With PBEsol ΔSCF on r2SCAN+rVV10 geometries, we obtain for a C atom (in C2H3O2; bonded to 2 O and C) of the adsorbed product of the step OH* + AcOH → OAc* + H2O on hydroxylated (010) surface of β-Ga2O3 with OH densities of 5.8 nm⁻² (terminal) and 5.8 nm⁻² (bridging) (coverage 0.73 per nm²) (remark: its lab check passed, but had no case like this; the product may have lower forms; less sure, as electrons probably drifted into a level that the hole pulls down) a C 1s core ionization energy (relative to the vacuum level of the surface with no adsorbate, calibrated using one experimental peak) of 293.63 eV.

With PBEsol ΔSCF on r2SCAN+rVV10 geometries, we obtain for a C atom (in CF; bonded to F, and to O and Al of the surface) of reacted CF2 (split into CF (on Al and O) and F (on Al)) on a-Al2O3 with F coverage of 7.2 nm⁻² (coverage 0.90 per nm²) (remark: its lab check passed, but had no case like this; one small patch, and a learned potential made the glass; the surface is metastable, as it has a lower form; other products may be lower; less sure, as electrons probably drifted into a level that the hole pulls down) a C 1s core ionization energy (relative to the vacuum level of the surface with no adsorbate, calibrated using one experimental peak) of 295.59 eV.

Calculations on a C atom (in C2H7Si; bonded to 3 H and Si; one of 2 alike) of reacted SiHMe3 (split into C2H7Si (on N and Si) and CH3 (on Si)) on bare (0001) β-Si3N4 (coverage 0.67 per nm²) with PBEsol ΔSCF on r2SCAN+rVV10 geometries (remark: its lab check passed, but had no case like this; the surface is metastable, as it has a lower form; other products may be lower) yield a C 1s core ionization energy (relative to the vacuum level of the surface with no adsorbate, calibrated using one experimental peak) of 289.93 eV.

With RPBE ΔSCF on r2SCAN+rVV10 geometries, we obtain for a C atom (bonded to 2 H, C and Zn; C-C 1.52 Å, C-Zn 1.95 Å) of intact adsorbed ZnEt2 on Ru(0001)-(2×2) with 0.25 ML of O in hcp sites (coverage 0.57 per nm²) (remark: its lab check passed, but had no case like this; at best metastable, as a reacted form is lower) a BE(C 1s) relative to the Fermi edge with single-line experimental calibration of 283.28 eV.

Calculations on a C atom (bonded to 3 H and C; one of 3 alike) of intact adsorbed AlEt3 on clean MgO(100) slab (coverage 0.71 per nm²) with r2SCAN ΔSCF on r2SCAN+rVV10 geometries (remark: its lab check passed, but had no case like this) yield a C 1s core ionization energy (relative to the vacuum level of the surface with no adsorbate, calibrated using one experimental peak) of 288.94 eV.

Calculations on a C atom (bonded to 3 H and C; C-C 1.51 Å) of intact adsorbed acetylacetone (enol) on adsorbate-free Pt(111) (coverage 0.94 per nm²) with r2SCAN ΔSCF on r2SCAN+rVV10 geometries (remark: its lab check passed, but had no case like this) yield a BE(C 1s) relative to the Fermi edge with single-line experimental calibration of 284.05 eV.

Calculations on a C atom (bonded to 3 H and C; one of 2 alike) of intact adsorbed ZnEt2 on adsorbate-free (100) surface of Si0.5Ge0.5 with p(2×2)-ordered tilted dimers (coverage 0.82 per nm²) with HSE06 ΔSCF on r2SCAN+rVV10 geometries (remark: its lab check passed, but had no case like this; one random arrangement of the alloy; at best metastable, as a reacted form is lower) yield a C 1s core ionization energy (relative to the vacuum level of the surface with no adsorbate, calibrated using one experimental peak) of 288.94 eV.

With HSE06 ΔSCF on r2SCAN+rVV10 geometries, we obtain for a C atom (bonded to 2 H, O and C) of intact adsorbed EtOH on bare 4H-SiC(11-20) (coverage 0.93 per nm²) (remark: at best metastable, as a reacted form is lower; less sure, as electrons probably drifted into a level that the hole pulls down) a C 1s core ionization energy (relative to the vacuum level of the surface with no adsorbate, calibrated using one experimental peak) of 292.33 eV and a C 1s relative binding energy (substrate line set to zero) of 4.44 eV.